DFT results

When Cu2NiPaO6 (space group C2/c) is calculated with r2SCAN+U, the sizes of spin moments (with spin-orbit coupling, Cu) is 0.65 μB and the sizes of spin moments (with spin-orbit coupling, Ni) is 1.09 μB. We ran r2SCAN on AcCm₃(PO₄)₄ (space group Cm) and found that its sizes of spin moments (with spin-orbit coupling, Cm) is 6.31 μB and its net spin moment (with spin-orbit coupling) is 6.84 μB per formula unit.